HfO₂(1̄11) (monoclinic, fluorinated surface, 18.3 F/nm²), reaction Hf* + 4 F* + SiI4(g) → Hf vacancy + HfF3I(g) + SiFI3(g) at a top Hf atom (originally bonded to already come out onto the surface, 6.3 Å from its site, and has 6 F), rebuilt surface, 1.31 nm² simulation cell
functional: HSE06-D3(BJ)//r2SCAN+rVV10
remark: r2SCAN+rVV10 missed its lab check on which materials etch; the surface has many rebuilt forms, and lower ones may exist; the surface is metastable, as it has a lower form
overall reaction energy, normalised to the number of atoms removed: 2.49 eV

NiCl₂(101̄4) surface, reaction Ni* + 2 Cl* + Htfac(g) → Ni vacancy + NiCl(tfac)(g) + HCl(g) (tfac = trifluoroacetylacetonate) at a top Ni atom (originally bonded to 5 Cl), cell area 1.44 nm²
functional: RPBE//r2SCAN+rVV10
remark: r2SCAN+rVV10 missed its lab check on which materials etch
overall reaction energy, normalised to the number of atoms removed: 1.44 eV

GaF3(01-12) at its sixfold site, reaction Ga* + 3 F* + Hacac(g) → Ga vacancy + GaF2(acac)(g) + HF(g) at a top Ga atom (originally bonded to 6 F), 2.01 nm² cell
functional: r2SCAN+rVV10
remark: this method missed its lab check on which materials etch
overall reaction energy, normalised to the number of atoms removed: 3.57 eV

β-ZrF4(-111), reaction Zr* + 4 F* + Sn(acac)2(g) → Zr vacancy + ZrF3(acac)(g) + SnF(acac)(g) at a top Zr atom (originally bonded to 6 F), 1.80 nm² cell
functional: ωB97M-V//r2SCAN+rVV10
remark: r2SCAN+rVV10 missed its lab check on which materials etch
overall reaction energy, normalised to the number of atoms removed: 2.29 eV

α-AlF3(11-20), reaction Al* + 3 F* + 2 H(Me2amd)(g) → Al vacancy + AlF(Me2amd)2(g) + 2 HF(g) (Me2amd = N,N'-dimethylacetamidinate) at a top Al atom (originally bonded to 5 F), 1.39 nm² cell
functional: RPBE//r2SCAN+rVV10
remark: r2SCAN+rVV10 missed its lab check on which materials etch
overall reaction energy, normalised to the number of atoms removed: 2.77 eV

LaCl₃ bulk phase (P63/m), etch reaction LaCl3(s) + THF(g) → LaCl3(THF)(g)
functional: rev-vdW-DF2//r2SCAN+rVV10
remark: only r2SCAN+rVV10 has a lab check's verdict
overall reaction energy, normalised to the number of atoms removed: 1.92 eV

ZnO bulk phase (P63mc), etch reaction ZnO(s) + 2 HCl(g) + NMe3(g) → ZnCl2(NMe3)(g) + H2O(g)
functional: RPBE//r2SCAN+rVV10
remark: only r2SCAN+rVV10 has a lab check's verdict
overall reaction energy, normalised to the number of atoms removed: -1.44 eV

amorphous form of AlOF, reaction Al* + 3 F* + H2(g) → Al vacancy + AlHF2(g) + HF(g) at a top Al atom (originally bonded to 4 F and 2 O), rebuilt surface, 1.39 nm² simulation cell
functional: RPBE//r2SCAN+rVV10
remark: r2SCAN+rVV10 missed its lab check on which materials etch; one site of one small amorphous model
overall reaction energy, normalised to the number of atoms removed: 4.47 eV